crystal, symmetry, functional, remark, formation energy from the elements [eV atom⁻¹]
tetragonal TiNb2Ga, "P4/mmm, no. 123", r2SCAN-L, -, -0.25
monoclinic Ba5SrS2Se4, "C2/m, no. 12", HSE06 hybrid DFT, -, -2.29
LaAuGaAl2, Imm2, MS2, doubtful: it includes the strain energy of another functional's geometry, -0.70
monoclinic NaLi2Ta3O6, "Cm, no. 8", HSE06 hybrid DFT, -, -2.39